At the r2SCAN+rVV10 level, Cu₃TeO₃F₃ (space group R3, no. 146) shows a V/N of 12.1 Å³ per atom.
At the DFT (PBEsol) level, L21 Fe₂MnSi (under biaxial strain of -1.5% in the (001) plane) shows a density ρ of 7.622 g/cc, a mean NN distance of 2.398 angstrom, a shortest Mn nearest-neighbour distance of 2.398 angstrom, a maximum first-shell bond length around manganese of 2.398 angstrom and a (001) out-of-plane strain of 2.678 %.
At the DFT (PBEsol) level, SnCu₂Te₃ (space group Imm2, no. 44) (at a pressure of 2 GPa) shows a density of states within about 0.2 eV of the Fermi energy of 0.133 states/eV per atom.
At the r2SCAN meta-GGA level, NiPdPtFe₅ (space group Amm2, no. 38) (remark: doubtful: it includes the strain energy of another functional's geometry) shows a formation enthalpy of -0.10 eV per atom.
At the SOGGA level, CoIrAl (space group F-43m) shows a formation enthalpy of 0.03 eV per atom.
At the MACE-MPA-0 (machine-learned potential) level, Pt₃NiCo₂ (space group P3m1, no. 156) shows a second-order elastic constant C44 of 38.06 GPa, a Poisson's ratio (Voigt–Reuss–Hill average) of 0.363, an aggregate compressional wave velocity V_P of 4.522 km s⁻¹, a transverse sound velocity v_t of the polycrystalline aggregate of 2.099 km s⁻¹ and a Θ_D (elastic) of 293.8 K.
At the r2SCAN meta-GGA level, UAl2 (space group Fd-3m) (+0.8% uniaxial strain along [001]) (remark: doubtful) shows a strain energy of 0.703 meV atom⁻¹ and a uniaxial stress (tension positive) of 1.394 GPa.
At the DFT (PBEsol) level, Tl2LiGaF6 (space group Fm-3m) shows a bulk elastic modulus of 52 GPa.
At the SevenNet-l3i5 (machine-learned potential) level, Be₂Cd₃Se₃Te₂ (space group R3m, no. 160) (at a pressure of 4 GPa) shows a V/N of 20.9 Å³ per atom.
According to r2SCANh, MgSn₂O₃ (space group Pmn2₁, no. 31) (under biaxial strain of -1% in the (001) plane) has a calculated band gap of 2.04 eV.
At the N12 level, Ga₆InAs₃Sb₄ (space group R3m, no. 160) shows a formation enthalpy of -0.15 eV per atom.
At the MEAM (force field) level, NiCo₂Fe₅ (space group R3m, no. 160) shows a second-order elastic constant C44 of 65.48 GPa, a Poisson's ratio (Voigt–Reuss–Hill average) of 0.337, an aggregate compressional wave velocity V_P of 5.927 km s⁻¹, a transverse sound velocity v_t of the polycrystalline aggregate of 2.940 km s⁻¹ and a Θ_D (elastic) of 435.3 K.
At the r2SCAN meta-GGA level, InAlCdS₂Te₂ (space group C2, no. 5) shows a harmonic average of the effective mass of holes over crystal directions of 0.399 m0.
According to HSE06 hybrid DFT, La6GdSe8 (space group Fm-3m) has a bulk elastic modulus of 63 GPa.
At the DFT (PBEsol) level, RuTa₅ (space group Cmmm, no. 65) (shear strain of +4.5% between the [010] and [100] directions) shows a density of states within about 0.2 eV of the Fermi energy of 0.731 states/eV per atom, a strain energy of 8.032 meV atom⁻¹ and a shear component of the stress tensor of 3.588 GPa.
At the SCAN+rVV10 level, BaMo2O4 (space group I41/amd) shows a net magnetic moment μ of 0.00 μ_B/atom.
According to PET-OMAD-S (machine-learned potential), Nb₂Na₃S₁₁ (space group C2/c, no. 15) has a wavenumber of the lowest-lying optical phonon at the Brillouin zone centre (negative if imaginary) of -33.14 cm-1.
At the DFT (PBEsol) level, C₂H₆Cl₂SO (space group P2₁, no. 4) (remark: doubtful) shows an electron effective mass of 3.08 m0.
According to DFT (PBEsol), Hg₂SnZn₃S₆ (space group P1, no. 1) (remark: without LO-TO splitting) has a highest Γ-point phonon frequency of 325 cm-1.
At the HSE06+D3(BJ) level, C₆H₁₂AgN₂O₈ (space group P-1, no. 2) shows a V/N of 9.5 Å³ per atom.
At the DFT (PBEsol) level, V₂NbGe₆ (space group C222, no. 21) shows a density of states within about 0.2 eV of the Fermi energy of 0.564 states/eV per atom.
At the DFT (PBEsol) level, CoMnP (space group P-62m, no. 189) shows a calculated band gap of 0.00 eV.
According to HSE06 hybrid DFT, PdZrSc₂ (space group P4/mmm, no. 123) has a V/N of 20.9 Å³ per atom.
At the DFT (PBEsol) level, Al₇Cu₆Co (space group P2/m, no. 10) (under biaxial strain of +1.5% in the (001) plane) shows a V/N of 12.7 Å³ per atom.
At the DFT (PBEsol) level, ZrSi₄C₅ (space group P3m1, no. 156) shows a V/N of 11.4 Å³ per atom.
According to PET-OMat-S (machine-learned potential), MnAuIn (space group I4mm) has a wavenumber of the lowest-lying optical phonon at the Brillouin zone centre (negative if imaginary) of 72.34 cm-1.
According to HSE06 hybrid DFT, Mg3PtPd8 (space group R-3m) has a V/N of 17.0 Å³ per atom.
At the PET-OMat-S (machine-learned potential) level, Rh3Ni3Ag2Al8 (space group P4/mmm) shows a wavenumber of the lowest-lying optical phonon at the Brillouin zone centre (negative if imaginary) of 82.37 cm-1.
At the DFT (PBEsol) level, MoV₂TaO₆ (space group R3, no. 146) (under biaxial strain of -0.8% in the (0001) plane) shows a calculated band gap of 0.00 eV.
At the r2SCAN meta-GGA level, Nb5Mo3 (space group P4/mmm) (-2.4% uniaxial strain along [001], other dimensions held) shows a density of states within about 0.2 eV of the Fermi energy of 0.779 states/eV per atom, a strain energy of 11.87 meV atom⁻¹ and a uniaxial stress (tension positive) of -8.956 GPa.
At the N12 level, AlZnBa₂ (space group Imm2, no. 44) (under biaxial strain of -2.25% in the (100) plane) shows a calculated band gap of 0.00 eV.
According to r2SCAN+D3(BJ), S (space group R-3m, no. 166) has a density ρ of 2.389 g/cc, a mean NN distance of 1.900 angstrom, a c of 4.874 angstrom and a S-site bond distance averaged over the first neighbor shell of 1.900 angstrom. In the lab, S (S8 molecular solid, Fddd) shows a density of 2.07 g/cm³ (298 K).